Calculated properties

- Zr3Pt3Ge2C [I-4m2]: mBEEF electron effective mass 0.15 m_e
- Fr3Cs3H2F4 [C2/m]: r2SCAN+D3(BJ)-ATM electron effective mass 0.44 m_e
- MgPbCdO2ICl [Cm]: r2SCAN+rVV10 electron effective mass 0.65 m_e
- Cd2Si2AsN3 [C2]: LDA (remark: doubtful: the gap is so narrow that the bands may be inverted) electron effective mass 0.15 m_e
- Sr3Zn3Bi2AsH3 [R3]: LDA+U (remark: doubtful) electron effective mass 0.10 m_e
- Ag2BiGaTe4 [I-4]: LDA electron effective mass 0.27 m_e
- RbZnP [P63/mmc]: r²SCAN (remark: doubtful) electron effective mass 0.18 m_e
- Na2HgGeTeSSe2 [P1]: HISS electron effective mass 0.18 m_e
- Al3AsSb2 [P3m1]: EV93 electron effective mass 0.14 m_e
- InGa3Se4Te2 [Cm]: PBEsol electron effective mass 0.10 m_e
- BeCu2I4 [I-42m]: PBEsol electron effective mass 0.23 m_e
- Ag2HgSiSeTe3 [Cm]: HSE06 electron effective mass 0.11 m_e